formula; system; method; remark; result
non-crystalline TiO₂ with 4.1 surface OH groups per square nanometer; reaction O-H* + HfI4 → O-HfI3* + HI, 1.46 nm² supercell; ωB97M-V//r²SCAN+rVV10; "r2SCAN+rVV10 missed its lab check on barriers; one patch of a glass that a learned potential made"; "reaction barrier from the adsorbed state 0.77 eV; ETS − E(separated reactants) -1.67 eV"
methyl-terminated amorphous SiO₂ with residual OH (2.8 Si-CH₃ and 1.4 OH per nm²), a model of SiOCH; reaction O-H* + SiH3(NSi2H6) → O-SiH2(NSi2H6)* + H2, 1.45 nm² supercell; r²SCAN+rVV10; "this method missed its lab check on barriers; one patch of a glass that a learned potential made; the slab may have a lower form"; "reaction barrier from the adsorbed state 1.42 eV; ETS − E(separated reactants) 0.89 eV"
Si(111) with a monolayer of H (one on each outermost Si atom); etch step (*Si)Si(OH)3 → *Si(OH) + Si(OH)2(g) (Si(OH)2 leaving), 1.15 nm² surface cell; r²SCAN+rVV10; "this method missed its lab check on barriers; a lower path may exist; the products lie above the transition state; the saddle covers only part of the step"; "reaction barrier height 1.92 eV; effective barrier (largest energy rise from an earlier to a later state along the pathway, including desorption) 2.30 eV"
otherwise H-covered Si(001)-2×1, with one As atom just under the site; reaction SiH2Cl2(g) → SiH2Cl* + Cl* (dissociative adsorption) at the two atoms of one dimer (bare Si and bare Si), 2.36 nm² cell; rev-vdW-DF2//r²SCAN+rVV10; "r2SCAN+rVV10 missed its lab check on barriers; a barrierless path may exist"; "energy barrier measured from the adsorbed state 0.31 eV; saddle-point energy relative to the separated reactants -0.07 eV; Ea,rev 1.40 eV; overall reaction barrier, maximum energy rise from any state to a subsequent state 0.31 eV"
otherwise H-passivated 4H-SiC(000-1); reaction C3H8(g) → CH(CH3)2* + H* (dissociative adsorption) at two neighbouring top atoms (bare C and bare C), 0.98 nm² surface cell; HSE06-D3(BJ)//r²SCAN+rVV10; "r2SCAN+rVV10 missed its lab check on barriers; a lower path may exist; a spin crossing wasn't calculated"; "energy barrier measured from the adsorbed state 0.48 eV; saddle-point energy relative to the separated reactants 0.08 eV; Ea,rev 3.31 eV; overall reaction barrier, maximum energy rise from any state to a subsequent state 0.48 eV"
θ-TaN(0001), with a full layer of NH in the places of the next N; reaction N-H* + HfCl4 → N-HfCl3* + HCl (first ligand exchange), 0.89 nm² surface cell; r²SCAN+rVV10; "this method missed its lab check on barriers; its electronic state is in doubt"; "energy barrier measured from the adsorbed state 0.43 eV; reverse reaction barrier relative to the adsorbed product state 0.52 eV; overall reaction barrier, maximum energy rise from any state to a subsequent state, including product desorption 0.47 eV"
wurtzite-structure (B4) CoO(0001) with 5.7 bridging OH per nm², standing in for the native oxide of cobalt; "reaction C2H3O2* + H2 → AcOH + H* at a full inhibitor layer of acetic acid (bound by AcOH + OH* → C2H3O2* + H2O; 5.7 per nm²), 1.40 nm² supercell"; HSE06-D3(BJ)//r²SCAN+rVV10; "r2SCAN+rVV10 missed its lab check on layers' densities and losses; a higher saddle may lie on the way; the saddle may be that of another motion; the top comes before the co-reactant splits"; "reaction barrier from the adsorbed state 0.96 eV; ETS − E(separated reactants) 0.86 eV"
non-crystalline Al₂O₃ with 7.2 surface OH groups per square nanometer; "reaction C2H2N3* + H2 → triazole + H* at a full inhibitor layer of 1,2,4-triazole (bound by triazole + OH* → C2H2N3* + H2O; 2.7 per nm²), 1.11 nm² supercell"; r²SCAN+rVV10; "this method missed its lab check on layers' densities and losses; one patch of a glass that a learned potential made; the slab has a lower form"; "reaction barrier from the adsorbed state 2.71 eV; ETS − E(separated reactants) 2.63 eV; energy change of reaction from isolated reactants to adsorbed products 1.85 eV; reaction energy from the separated reactants to the separated products 2.83 eV; product desorption energy 0.99 eV"
β-Si₃N₄(0001) surface with 6.0 NH₂/nm² and 6.0 NH/nm²; reaction N-H* + SiMe3(NHSiMe3) → N-SiMe3* + SiMe3(NH2) (first ligand exchange), 1.50 nm² surface cell; ωB97M-V//r²SCAN+rVV10; r2SCAN+rVV10 missed its lab check on barriers; "energy barrier measured from the adsorbed state 2.15 eV; saddle-point energy relative to the separated reactants 1.47 eV; reverse reaction barrier relative to the adsorbed product state 2.19 eV; overall reaction barrier, maximum energy rise from any state to a subsequent state, including product desorption 2.15 eV"
bare wz-ZnO(10-10) slab; etch step PF3(g) → F (on 2 Zn) + PF2 (on 1 O and 1 Zn) (PF3 breaking its P-F bond), 1.34 nm² surface cell; RPBE//r²SCAN+rVV10; "not checked against measurements; the path starts from an adduct; the saddle covers only a later part of the step"; "ΔE‡ relative to the initial state of the path 0.02 eV; relative TS energy (separated reactants = 0) -0.61 eV"
H-covered Si(001)-2×1; reaction Cl(g) + H* → HCl(g) (abstraction by a radical) at a surface Ge atom next to Ge, 2.36 nm² cell; r²SCAN+rVV10; "this method missed its lab check on barriers; no saddle was found"; "Ea (relative to the path's starting point) 0.00 eV; overall reaction barrier, maximum energy rise from any state to a subsequent state, including product desorption 0.22 eV"
amorphous MoO₃, OH coverage 4.1 nm⁻² (native MoOx model); reaction O-H* + MoF6 → O-MoF5* + HF, 1.46 nm² supercell; rev-vdW-DF2//r²SCAN+rVV10; "r2SCAN+rVV10 missed its lab check on barriers; a higher saddle may lie on the way; an unconfirmed saddle; one patch of a glass that a learned potential made"; "reaction barrier from the adsorbed state 1.05 eV; ETS − E(separated reactants) 0.88 eV"
bare amorphous HfO₂ surface; reaction Hf(NMe2)4 → Hf(NMe2)3* + NMe2* (Hf(NMe2)4 = tetrakis(dimethylamido)hafnium), 1.19 nm² supercell; rev-vdW-DF2//r²SCAN+rVV10; "r2SCAN+rVV10 missed its lab check on barriers; one patch of a glass that a learned potential made; other bonds change too; the adsorbed molecule has a nearly broken bond"; reaction barrier from the adsorbed state 0.36 eV
bare TiN(100) surface; "reaction MoO2Br2 → MoO2Br2* (between the inhibitors) at a full inhibitor layer of aniline (bound by aniline → C6H6N* + ½ H2; 4.5 per nm²), 1.78 nm² supercell"; r²SCAN+rVV10; "not checked against measurements; its electronic state is in doubt; the top may be a constrained point on the way into the layer"; reaction barrier from the adsorbed state 0.85 eV
2×1-reconstructed clean Si(001); "reaction Si2H6(g) → Si2H5* + H* (dissociative adsorption; Si2H5 goes to the Ge atom and H to the Si atom) at the two atoms of one dimer (bare Si and bare Ge), 2.36 nm² surface cell"; rev-vdW-DF2//r²SCAN+rVV10; r2SCAN+rVV10 missed its lab check on barriers; "energy barrier measured from the adsorbed state 0.42 eV; saddle-point energy relative to the separated reactants -0.23 eV; Ea,rev 1.70 eV; overall reaction barrier, maximum energy rise from any state to a subsequent state 0.42 eV"
bare Mo(110); "reaction SiPh(OMe)3 → C9H13O3Si* + H* (by C-H scission; SiPh(OMe)3 = trimethoxy(phenyl)silane), 1.12 nm² cell"; optB88-vdW//r²SCAN+rVV10; "r2SCAN+rVV10 missed its lab check on barriers; crowded by its periodic images"; "reaction barrier from the adsorbed state 0.89 eV; ETS − E(separated reactants) -2.92 eV"